Calculated properties

Formula, System, Functional, Remark, ⁶⁹Ga principal hyperfine coupling constant (smallest in magnitude) [MHz], Gallium-69 hyperfine parameter along the principal axis of second-strongest coupling [MHz], ⁶⁹Ga A-tensor eigenvalue of largest magnitude [MHz]
GaN, "V(N)–H(i) complex, charge +1, spin 1/2, about Cs symmetry, nucleus: Ga with 3 N at 1.91 to 1.95 Å, with the most spin, mean of 2 alike", HSE, this charge is never the stable one; the isotropic part lacks core polarization, 710, 712, 870